Formula	Space group	Theory	Volume [Å3/atom]
Li2Sn2Se3	#12	DFT (LDA)	22.4